r2SCAN gives Sr4O3 (P-43m) (with the lattice vectors of Ba4O3) an average nearest-neighbor distance ⟨dNN⟩ of 2.559 angstrom and a mean distance d_avg of the 3 nearest atoms from the Sr site of 2.559 angstrom.
HSE06 gives Rb2VMnF6 (Fm-3m) a lowest q = 0 optical phonon frequency ν_opt (minus sign if imaginary) of 91.82 cm-1.
PET-OMAD-S (machine-learned potential) predicts that Pt2CuAl (Fm-3m) has a lowest q = 0 optical phonon frequency ν_opt (minus sign if imaginary) of 112.0 cm-1.
MN15-L predicts that I2Br (C2) (+3% strain along the [010] axis, no transverse cell relaxation) has a theoretical minimum direct energy gap of 2.007 eV.